Simulation summary

Calculations on NiAgCu2 (I4/mmm, No. 139) with HSE06 yield a N(E) within ~0.4 eV of E_F of 0.271 states/eV per atom.